DFT results

trigonal Ni$_{4}$Co$_{5}$Ir (P3m1) (at 2.5 gigapascals) was studied in DFT (r2SCAN), where its calculated band gap equals 0.0 eV.

Within DFT (r2SCAN), trigonal Mo$_{4}$Cr$_{2}$Ta$_{3}$ (P-3m1) (+2.25% strain along [1-100], no Poisson relaxation) is found to have a calculated band gap of 0.0 eV.

Within DD-r2SCANH, monoclinic C$_{3}$ClN (P2$_{1}$/m) (at 3 gigapascals) is found to have a calculated band gap of 5.7 eV.

Within B3LYP, tetragonal Al$_{2}$GaIn$_{2}$As$_{5}$ (I-4m2) (same cell size and shape as In$_{2}$GaAl$_{2}$Sb$_{5}$) is found to have a calculated band gap of 0.4 eV.